Computed values

PBEsol on rescaled r2SCAN geometries run on OsAl in Pm-3m, No. 221, bound F–vacancy pair, with the vacancy on the Os site, (remark: not checked against measurements) finished: log₁₀ cv for 50% F trapping at 100 °C (cv in vacancies per host atom) = -46.3, log₁₀ cv for 50% F trapping at 400 °C (cv in vacancies per host atom) = -26.1, log₁₀ cv for 50% F trapping at 800 °C (cv in vacancies per host atom) = -16.8